First-principles data

Q³ α-cristobalite SiO2(101) surface (4.9 SiOH nm⁻²), band of the bend of OH bonded to Hf (2 modes per cell) at the reacting site before the step Hf-O-H* + Zr(NMe2)4 → Hf-O-Zr(NMe2)3* + HNMe2 (earlier: HfCl4 binds at O-H and loses Cl as HCl, then H2O replaces the grafted group's Cl with OH, releasing HCl (three times)), 1.6 nm² surface cell
functional: PBEsol
remark: not checked against measurements; less sure, as it couples to atoms that were held
infrared intensity (per cell, field normal to the surface): 3.7 km/mol